Calculated properties

At the DFT-PBE level, a neutral vacant Ti site in titanium(IV) oxide (TiO2) [Fd-3m] (24-atom supercell) shows a mean outward shift of the defect site's first shell of neighbours of -0.008 Å and a largest shift of a host atom of 0.025 Å.